Simulation summary

1. MnZr4S8 [F-43m]: DFT-r2SCAN number of electrons in occupied 3d states per Mn atom 5.3, manganese 3d band centre (filled states only, Fermi level at zero) -4.11 eV, number of electrons in occupied 4d states per Zr atom 2.7, number of electrons in occupied 3p states per S atom 4.7, sulfur 3p band centre (filled states only, Fermi level at zero) -4.20 eV
2. CaCo4Sn4Ge2 [I-42m, No. 121]: DFT-r2SCAN number of electrons in occupied 4s states per Ge atom 1.5, germanium 4s band centre (filled states only, Fermi level at zero) -9.13 eV, number of electrons in occupied 4p states per Ge atom 2.9, germanium 4p band centre (filled states only, Fermi level at zero) -3.86 eV
3. ZrCo3Ga2 [P-3m1, No. 164]: DFT-r2SCAN number of electrons in occupied 4d states per Zr atom 3.3, zirconium 4d band centre (filled states only, Fermi level at zero) -2.91 eV, number of electrons in occupied 3d states per Co atom 7.9, cobalt 3d band centre (filled states only, Fermi level at zero) -2.10 eV, number of electrons in occupied 4s states per Ga atom 1.1, gallium 4s band centre (filled states only, Fermi level at zero) -7.48 eV
4. Cs2RhU3O12 [R-3m, No. 166]: DFT-r2SCAN number of electrons in occupied 5f states per U atom 2.4, DOS-weighted average of E − E_VBM over occupied U 5f states -2.56 eV, number of electrons in occupied 2p states per O atom 4.6, DOS-weighted average of E − E_VBM over occupied O 2p states -2.85 eV
5. HfZr6Nb [Amm2, No. 38]: DFT-r2SCAN number of electrons in occupied 5d states per Hf atom 2.9, hafnium 5d band centre (filled states only, Fermi level at zero) -1.44 eV, number of electrons in occupied 4d states per Zr atom 3.1, zirconium 4d band centre (filled states only, Fermi level at zero) -1.48 eV, number of electrons in occupied 4d states per Nb atom 4.4, niobium 4d band centre (filled states only, Fermi level at zero) -1.41 eV
6. glaserite-type K1.5Na0.5SeO4 [P-3m1, No. 164]: DFT-r2SCAN number of electrons in occupied 3p states per K atom 6.0, DOS-weighted average of E − E_VBM over occupied K 3p states -10.86 eV, number of electrons in occupied 4p states per Se atom 1.4, DOS-weighted average of E − E_VBM over occupied Se 4p states -4.81 eV, number of electrons in occupied 2p states per O atom 5.0, DOS-weighted average of E − E_VBM over occupied O 2p states -1.70 eV
7. VRh4Zn2In [P4/mmm, No. 123]: DFT-r2SCAN number of electrons in occupied 5s states per In atom 1.2, indium 5s band centre (filled states only, Fermi level at zero) -7.07 eV, number of electrons in occupied 5p states per In atom 2.4, indium 5p band centre (filled states only, Fermi level at zero) -4.18 eV
8. uranyl tellurite (UTeO5) [Pbcm, No. 57]: r2SCAN+rVV10 number of electrons in occupied 6d states per U atom 1.7, DOS-weighted average of E − E_VBM over occupied U 6d states -3.45 eV, number of electrons in occupied 5f states per U atom 2.6, DOS-weighted average of E − E_VBM over occupied U 5f states -1.91 eV, number of electrons in occupied 5s states per Te atom 1.4, DOS-weighted average of E − E_VBM over occupied Te 5s states -8.05 eV
9. HfZrFeCo [F-43m, No. 216]: DFT-r2SCAN number of electrons in occupied 5d states per Hf atom 3.1, hafnium 5d band centre (filled states only, Fermi level at zero) -2.28 eV, number of electrons in occupied 4d states per Zr atom 3.2, zirconium 4d band centre (filled states only, Fermi level at zero) -2.33 eV, number of electrons in occupied 3d states per Fe atom 6.9, iron 3d band centre (filled states only, Fermi level at zero) -1.53 eV
10. K2Zn2TeO6 [C2/m, No. 12]: DFT-r2SCAN number of electrons in occupied 3p states per K atom 5.9, DOS-weighted average of E − E_VBM over occupied K 3p states -12.44 eV, number of electrons in occupied 3d states per Zn atom 9.9, DOS-weighted average of E − E_VBM over occupied Zn 3d states -4.34 eV, number of electrons in occupied 5s states per Te atom 0.7, DOS-weighted average of E − E_VBM over occupied Te 5s states -9.26 eV
11. NbNi6Ga [P-6m2, No. 187]: DFT-r2SCAN number of electrons in occupied 4d states per Nb atom 4.4, niobium 4d band centre (filled states only, Fermi level at zero) -3.39 eV, number of electrons in occupied 3d states per Ni atom 8.8, nickel 3d band centre (filled states only, Fermi level at zero) -2.08 eV, number of electrons in occupied 4s states per Ga atom 1.2, gallium 4s band centre (filled states only, Fermi level at zero) -7.84 eV
12. NiFeTa4O12 [Cmmm]: r2SCAN+U number of electrons in occupied 2p states per O atom 5.0, DOS-weighted average of E − E_VBM over occupied O 2p states -4.11 eV
13. Ba8Ga10O5(BO3)12 [P-1]: DFT-r2SCAN number of electrons in occupied 2p states per B atom 1.0, DOS-weighted average of E − E_VBM over occupied B 2p states -4.24 eV, number of electrons in occupied 2p states per O atom 5.0, DOS-weighted average of E − E_VBM over occupied O 2p states -2.56 eV
14. BaLaAuS3 [Pnma, No. 62]: r2SCAN+rVV10 number of electrons in occupied 5p states per Ba atom 6.0, DOS-weighted average of E − E_VBM over occupied Ba 5p states -12.49 eV, number of electrons in occupied 5d states per La atom 1.9, number of electrons in occupied 4f states per La atom 0.2, DOS-weighted average of E − E_VBM over occupied La 4f states -1.36 eV, number of electrons in occupied 5d states per Au atom 9.7
15. La2NiRh3Sn4 [P-4m2, No. 115]: DFT-r2SCAN number of electrons in occupied 4d states per Rh atom 8.5, rhodium 4d band centre (filled states only, Fermi level at zero) -2.37 eV, number of electrons in occupied 5s states per Sn atom 1.3, tin 5s band centre (filled states only, Fermi level at zero) -7.84 eV, number of electrons in occupied 5p states per Sn atom 2.7, tin 5p band centre (filled states only, Fermi level at zero) -2.97 eV
16. C7H17NO7S [P-1, No. 2]: r2SCAN+rVV10 number of electrons in occupied 2p states per C atom 2.8, DOS-weighted average of E − E_VBM over occupied C 2p states -4.99 eV, number of electrons in occupied 1s states per H atom 0.6, DOS-weighted average of E − E_VBM over occupied H 1s states -5.50 eV, number of electrons in occupied 2p states per O atom 4.8, DOS-weighted average of E − E_VBM over occupied O 2p states -3.08 eV
17. Rb2SeBr4Cl2 [I4/mmm]: r2SCAN+rVV10 number of electrons in occupied 4p states per Rb atom 6.0, DOS-weighted average of E − E_VBM over occupied Rb 4p states -9.22 eV, number of electrons in occupied 4p states per Se atom 3.1, number of electrons in occupied 4p states per Br atom 5.4, DOS-weighted average of E − E_VBM over occupied Br 4p states -1.35 eV, number of electrons in occupied 3p states per Cl atom 5.4
18. Y8CAs3Se4 [R-3m, No. 166]: DFT-r2SCAN number of electrons in occupied 4d states per Y atom 2.0, number of electrons in occupied 2p states per C atom 3.4, carbon 2p band centre (filled states only, Fermi level at zero) -2.27 eV, number of electrons in occupied 4s states per As atom 1.5, arsenic 4s band centre (filled states only, Fermi level at zero) -11.40 eV, number of electrons in occupied 4p states per As atom 3.9
19. La2CoIn [P4/mmm, No. 123]: DFT-r2SCAN number of electrons in occupied 5s states per In atom 1.2, indium 5s band centre (filled states only, Fermi level at zero) -5.29 eV, number of electrons in occupied 5p states per In atom 2.0, indium 5p band centre (filled states only, Fermi level at zero) -1.47 eV
20. Sr2UO5 [P21/c]: DFT-r2SCAN number of electrons in occupied 6d states per U atom 1.7, DOS-weighted average of E − E_VBM over occupied U 6d states -2.94 eV, number of electrons in occupied 5f states per U atom 2.5, DOS-weighted average of E − E_VBM over occupied U 5f states -1.60 eV, number of electrons in occupied 2p states per O atom 4.8, DOS-weighted average of E − E_VBM over occupied O 2p states -1.76 eV
21. PdPtCuGa [Pmmm]: DFT-r2SCAN number of electrons in occupied 4d states per Pd atom 9.3, palladium 4d band centre (filled states only, Fermi level at zero) -3.32 eV, number of electrons in occupied 5d states per Pt atom 9.1, platinum 5d band centre (filled states only, Fermi level at zero) -3.46 eV, number of electrons in occupied 3d states per Cu atom 9.7, copper 3d band centre (filled states only, Fermi level at zero) -2.59 eV
22. Ta2V3Si [R-3m, No. 166]: DFT-r2SCAN number of electrons in occupied 5d states per Ta atom 4.1, tantalum 5d band centre (filled states only, Fermi level at zero) -1.78 eV, number of electrons in occupied 3d states per V atom 4.0, vanadium 3d band centre (filled states only, Fermi level at zero) -1.48 eV, number of electrons in occupied 3p states per Si atom 3.0, silicon 3p band centre (filled states only, Fermi level at zero) -3.74 eV
23. Ba2Ag6In [P-3m1, No. 164]: DFT-r2SCAN number of electrons in occupied 5p states per In atom 2.9, indium 5p band centre (filled states only, Fermi level at zero) -1.84 eV
24. Cr2Pu5S12 [C2/m, No. 12]: DFT-r2SCAN number of electrons in occupied 3d states per Cr atom 4.7, DOS-weighted average of E − E_VBM over occupied Cr 3d states -2.52 eV, number of electrons in occupied 6d states per Pu atom 2.1, number of electrons in occupied 5f states per Pu atom 5.1, DOS-weighted average of E − E_VBM over occupied Pu 5f states -1.44 eV, number of electrons in occupied 3p states per S atom 4.5
25. CrTiSbO6 [P42nm, No. 102]: r2SCAN+U number of electrons in occupied 5p states per Sb atom 1.0, DOS-weighted average of E − E_VBM over occupied Sb 5p states -5.58 eV, number of electrons in occupied 2p states per O atom 5.0, DOS-weighted average of E − E_VBM over occupied O 2p states -3.33 eV
26. Hg2Se2Br [P-1]: r2SCAN+rVV10 number of electrons in occupied 5d states per Hg atom 9.9, DOS-weighted average of E − E_VBM over occupied Hg 5d states -6.53 eV, number of electrons in occupied 4p states per Se atom 4.5, DOS-weighted average of E − E_VBM over occupied Se 4p states -2.77 eV, number of electrons in occupied 4p states per Br atom 5.7, DOS-weighted average of E − E_VBM over occupied Br 4p states -1.98 eV
27. Zr2CuAg [Pmma, No. 51]: DFT-r2SCAN number of electrons in occupied 4d states per Zr atom 3.1, zirconium 4d band centre (filled states only, Fermi level at zero) -1.65 eV, number of electrons in occupied 3d states per Cu atom 9.7, copper 3d band centre (filled states only, Fermi level at zero) -3.16 eV, number of electrons in occupied 4d states per Ag atom 9.7, silver 4d band centre (filled states only, Fermi level at zero) -5.65 eV
28. YZnAl [Ima2]: DFT-r2SCAN number of electrons in occupied 4d states per Y atom 2.4, yttrium 4d band centre (filled states only, Fermi level at zero) -1.91 eV, number of electrons in occupied 3d states per Zn atom 9.9, zinc 3d band centre (filled states only, Fermi level at zero) -7.27 eV, number of electrons in occupied 3p states per Al atom 2.6, aluminum 3p band centre (filled states only, Fermi level at zero) -2.52 eV
29. La2Pt3ZnAl4 [P-4m2, No. 115]: DFT-r2SCAN number of electrons in occupied 3d states per Zn atom 9.9, zinc 3d band centre (filled states only, Fermi level at zero) -7.52 eV, number of electrons in occupied 3p states per Al atom 2.3, aluminum 3p band centre (filled states only, Fermi level at zero) -3.05 eV
30. Bi4Ta2O11 [P-1, No. 2]: DFT-r2SCAN number of electrons in occupied 6s states per Bi atom 1.8, DOS-weighted average of E − E_VBM over occupied Bi 6s states -8.13 eV, number of electrons in occupied 6p states per Bi atom 1.3, DOS-weighted average of E − E_VBM over occupied Bi 6p states -3.72 eV, number of electrons in occupied 5d states per Ta atom 2.3, DOS-weighted average of E − E_VBM over occupied Ta 5d states -3.99 eV
31. C5H4CaN2O5 [P21/c]: r2SCAN+rVV10 number of electrons in occupied 1s states per H atom 0.5, DOS-weighted average of E − E_VBM over occupied H 1s states -7.78 eV
32. Ti2GaC MAX phase: DFT-r2SCAN number of electrons in occupied 2p states per C atom 3.4, carbon 2p band centre (filled states only, Fermi level at zero) -3.43 eV